DFT results

Q: What does DFT (r2SCAN) give for tetragonal lithium magnesium silicide Li3MgSi4 (P41)?
A: The ratio of the second-greatest to the greatest of the three principal plasma energies is 0.86, the share of sunlight that a flat surface absorbs is 46 %, the transmittance of daylight through a film 10 nm thick is 18 %, the plasmonic quality −ε1/ε2 at 300 nm is 0.50, the reflectance at 300 nm is 59 % and the contrast of the reflectance between polarisations at 300 nm is 2 points.

Task: estimate the DFT (r2SCAN) result for PdIn (Pm-3m).
Answer: ratio of the second-greatest to the greatest of the three principal plasma energies 1, share of sunlight that a flat surface absorbs 30 %, transmittance of daylight through a film 10 nm thick 45 %, plasmonic quality −ε1/ε2 at 633 nm 0.56, reflectance at 633 nm 48 % and contrast of the reflectance between polarisations at 633 nm 0 points

Task: estimate the DFT (r2SCAN) result for AuInAl (R-3m).
Answer: ratio of the second-greatest to the greatest of the three principal plasma energies 1, share of sunlight that a flat surface absorbs 30 %, transmittance of daylight through a film 10 nm thick 30 %, plasmonic quality −ε1/ε2 at 350 nm 1.07, reflectance at 350 nm 68 % and contrast of the reflectance between polarisations at 350 nm 5 points

Q: What does DFT (r2SCAN) give for Y5Pt2In4 (Pbam)?
A: The ratio of the second-greatest to the greatest of the three principal plasma energies is 0.56, the share of sunlight that a flat surface absorbs is 43 %, the transmittance of daylight through a film 10 nm thick is 25 %, the plasmonic quality −ε1/ε2 at 633 nm is 0.00, the reflectance at 633 nm is 53 % and the contrast of the reflectance between polarisations at 633 nm is 5 points.

Task: estimate the DFT (r2SCAN) result for Ag3In8Ga (P422).
Answer: ratio of the second-greatest to the greatest of the three principal plasma energies 1, share of sunlight that a flat surface absorbs 14 %, transmittance of daylight through a film 10 nm thick 16 %, plasmonic quality −ε1/ε2 at 633 nm 1.80, reflectance at 633 nm 86 % and contrast of the reflectance between polarisations at 633 nm 1 points

Q: What does DFT (r2SCAN) give for monoclinic intermetallic Ni2RhIr2 (C2/m)?
A: The ratio of the second-greatest to the greatest of the three principal plasma energies is 0.96, the share of sunlight that a flat surface absorbs is 23 %, the transmittance of daylight through a film 10 nm thick is 10 %, the plasmonic quality −ε1/ε2 at 633 nm is 0.68, the reflectance at 633 nm is 76 % and the contrast of the reflectance between polarisations at 633 nm is 0 points.

Task: estimate the r2SCAN+rVV10 result for rhombohedral platinum telluride PtTe4 (R-3m).
Answer: ratio of the second-greatest to the greatest of the three principal plasma energies 0.80, share of sunlight that a flat surface absorbs 13 %, transmittance of daylight through a film 10 nm thick 24 %, plasmonic quality −ε1/ε2 at 532 nm 2.38, reflectance at 532 nm 85 % and contrast of the reflectance between polarisations at 532 nm 4 points

Task: estimate the DFT (r2SCAN) result for tetragonal zinc gallium aluminum arsenide ZnGa3Al2As6 (P-4m2).
Answer: ratio of the second-greatest to the greatest of the three principal plasma energies 1, share of sunlight that a flat surface absorbs 71 %, transmittance of daylight through a film 200 nm thick 27 %, plasmonic quality −ε1/ε2 at 555 nm 0.00, reflectance at 555 nm 26 % and contrast of the reflectance between polarisations at 555 nm 3 points